First-principles data

r2SCAN gives AlMnSi [P4/nmm, no. 129] a net magnetization of 0.71 μB/atom.
r2SCAN+rVV10 gives TaBF8 [C2/m] a net magnetization of 0.00 μB/atom.
r2SCAN+rVV10 gives Cu9CoO5 [P2/c] (remark: the magnetic order is undecided) a net magnetization of 0.00 μB/atom.
r2SCAN+rVV10 gives Bi2SiS5 [P212121] a net magnetization of 0.00 μB/atom.
r2SCAN+rVV10 gives GaTiSbO6 [P212121] a net magnetization of 0.00 μB/atom.
r2SCAN predicts that Cr<sub>7</sub>Ge [P4/mmm, no. 123] has a net magnetization of 0.25 μB/atom.
r2SCAN gives BaTa3Zn5 [I4/mmm] a net magnetization of 0.00 μB/atom.
r2SCAN+rVV10 gives RbTlGe2Te3 [P213] a net magnetization of 0.00 μB/atom.
r2SCAN+U gives CoCuO<sub>5</sub>Sc<sub>2</sub> [P3m1, no. 156] (remark: the magnetic order is undecided) a net magnetization of 0.00 μB/atom.
r2SCAN+rVV10 predicts that Be<sub>3</sub>P<sub>4</sub>Sb [P2<sub>1</sub>/m, no. 11] has a net magnetization of 0.00 μB/atom.
r2SCAN gives CrRu4Ga2Al [I4/mmm] a net magnetization of 0.15 μB/atom.
r2SCAN gives La<sub>2</sub>O<sub>5</sub>Zr [Pnma, no. 62] a net magnetization of 0.00 μB/atom.
PBEsol predicts that CoNbPd<sub>4</sub> [Amm2, no. 38] has a net magnetization of 0.00 μB/atom.
r2SCAN gives K<sub>4</sub>LiN<sub>3</sub>Sn<sub>2</sub> [I4/mmm, no. 139] a net magnetization of 0.00 μB/atom.
r2SCAN+rVV10 gives IrSe<sub>6</sub>SnTe [P-31c, no. 163] a net magnetization of 0.00 μB/atom.
r2SCAN+rVV10 predicts that CoMo<sub>3</sub>P<sub>4</sub> [P6<sub>3</sub>/mmc, no. 194] has a net magnetization of 0.00 μB/atom.